Simulation summary

crystal & space group & case & functional & remark & ν_res, lowest resonant scattering frequency of phonons, sharp or broad, from phase shifts [THz] \\
\hline
α-Al2O3 & - & nitrogen interstitial, net charge +3 e & PBEsol (partly with r2SCAN force constants) + T-matrix & not checked against measurements; the defect's scattering is probably a little low; a charged defect's resonance can depend on the cell's size & 5.4 \\
cubic diamond (C) & - & copper interstitial, net charge: -2, unpaired electrons: 1 & r2SCAN + T-matrix & not checked against measurements; leaves out scattering by the defect's spin or reorientation & 3.7 \\
3C-SiC & F-43m & fluorine interstitial, net charge +1 e & HSE06 (partly with r2SCAN force constants) + T-matrix & not checked against measurements; the defect's scattering is probably a little low; a charged defect's resonance can depend on the cell's size; from a small supercell, whose images affect the defect strongly; rough, as an atom is too loosely held to be harmonic & 2.3 \\
Ga1 In1 O4 Zn1 & R3m & cerium on the zinc site, ordered host, defect in charge state +2 & r2SCAN + T-matrix & not checked against measurements; the defect's scattering is probably a little low; a charged defect's resonance can depend on the cell's size; the real, disordered material conducts heat much less well & 1.8 \\